First-principles data

When WMo2Si6 in C222 ((010)-plane biaxial strain: +1.5%, cell clamped out of plane) is calculated with DFT (PBEsol), the mean distance to the nearest neighbour is 2.584 Å, the shortest distance from W to its first shell of neighbours is 2.607 Å and the longest distance from W to its first shell of neighbours is 2.667 Å.

When La3Ir8Ag in R3m (+1.5% biaxial strain in the (0001) plane) is calculated with r²SCAN+D3(BJ)+SOC, the theoretical band gap is 0.00 eV.

When NbMoN2 in Cm (-2% biaxial strain in the (001) plane) is calculated with DFT (PBEsol), the density of states within about 0.4 eV of the Fermi level is 0.371 states/eV per atom, the energy relative to the unstrained cell is 20.35 meV/atom and the mean in-plane stress, positive in tension is -16.01 GPa.

We ran SevenNet-0 (machine-learned potential) on CoMnNi in P3m1 (remark: without LO-TO splitting) and found that its highest zone-center phonon frequency is 256 cm-1.